Calculated properties

We ran r2SCAN+rVV10 on the (001) surface plane of monoclinic Ba6SnO2 (space group C2/m, no. 12) and found that its surface energy is 0.2 J/m².

When the (131) surface plane of orthorhombic TaPd5 (space group Cmmm, no. 65) is calculated with r2SCAN meta-GGA, the surface energy is 1.7 J/m².

When the (11-1) surface of MnO(SeO4) (space group C2/c) is calculated with r2SCAN meta-GGA, the surface energy is 0.4 J/m².

We ran r2SCAN+rVV10 on the (011) surface plane of monoclinic AgHgSbSe2 (space group P2_1/m, no. 11) (remark: perhaps lowered by a distortion) and found that its surface energy is 0.3 J/m².

When the (210) surface plane of cubic DyNiBi (space group F-43m, no. 216) (ISPIN = 1) is calculated with r2SCAN meta-GGA, the surface energy is 1.3 J/m².

We ran r2SCAN meta-GGA on the (110) surface plane of cubic V3InN (space group Pm-3m, no. 221) and found that its surface energy is 2.2 J/m².

We ran r2SCAN+rVV10 on the (131) surface plane of orthorhombic Nd3AlSe6 (space group Cmc2_1, no. 36) and found that its surface energy is 0.7 J/m².

We ran r2SCAN meta-GGA on the (001) surface of Sr5Al6O14 (space group Cmc21) (remark: may be polar) and found that its surface energy is 1.2 J/m².

When the (20-3) surface plane of monoclinic RbBi4Se7 (space group C2/m, no. 12) is calculated with r2SCAN+rVV10, the surface energy is 0.3 J/m².

When the (010) surface plane of monoclinic NbSbO5 (space group C2/c, no. 15) is calculated with r2SCAN+rVV10, the surface energy is 1.1 J/m².

We ran r2SCAN meta-GGA on the (110) surface plane of tetragonal Zr2Ag3 (space group P4/nmm, no. 129) and found that its surface energy is 1.4 J/m².

We ran r2SCAN meta-GGA on the (11-22) surface plane of hexagonal Lu5Pb3 (space group P6_3/mcm, no. 193) and found that its surface energy is 1.1 J/m².

We ran r2SCAN meta-GGA on the (011) surface plane of MnP-type platinum silicide and found that its surface energy is 1.2 J/m².

We ran r2SCAN+rVV10 on the (010) surface plane of monoclinic BiTeS3 (space group P2_1/m, no. 11) (remark: perhaps lowered by a distortion) and found that its surface energy is 0.1 J/m².

When the (001) surface plane of monoclinic Ag2CdGeTe3Se (space group Cm, no. 8) is calculated with r2SCAN+rVV10 (remark: may be polar), the surface energy is 0.6 J/m².

We ran r2SCAN+rVV10 on the (10-12) surface plane of InGaO3 II and found that its surface energy is 1.6 J/m².

When the (211) surface plane of tetragonal In4As3Se (space group I-42m, no. 121) is calculated with r2SCAN+rVV10, the surface energy is 0.5 J/m².

When the (001) surface plane of tetragonal ordered Zr0.75Ti0.25O2 (space group I-42m, no. 121) is calculated with r2SCAN+rVV10, the surface energy is 1.5 J/m².

We ran r2SCAN meta-GGA on the (130) surface plane of tetragonal TaMo4 (space group I4/m, no. 87) and found that its surface energy is 3.0 J/m².

We ran r2SCAN meta-GGA on the (10-17) surface of RbScTe2 (space group R-3m) and found that its surface energy is 0.3 J/m².

When the (110) surface plane of orthorhombic Rb2AlH2F3 (space group Cmmm, no. 65) is calculated with r2SCAN meta-GGA (remark: may be polar), the surface energy is 0.9 J/m².

We ran r2SCAN meta-GGA on the (105) surface plane of tetragonal Ca5Ag2Bi (space group I4/mcm, no. 140) and found that its surface energy is 0.6 J/m².

We ran r2SCAN+rVV10 on the (0001) surface of GeAs3Se6 (space group R3) and found that its surface energy is 0.2 J/m².

We ran r2SCAN meta-GGA on the (001) surface of Y2Ti3O9 (space group Pnma) and found that its surface energy is 1.3 J/m².